With PBEsol on HSE06 geometries, we obtain for a copper substitutional on indium in bixbyite indium sesquioxide (charge 0, spin 1, on the In site with 6 O at a mean 2.18 Å, about S6 symmetry, nucleus: In with 6 O at 2.13 to 2.22 Å, 3.3 Å from the atom with the most spin, mean of 6 alike) a quadrupole coupling eQVzz/h of ¹¹⁵In of 116 MHz and a net spin on the atom (in its Voronoi cell) of -0.001 electrons.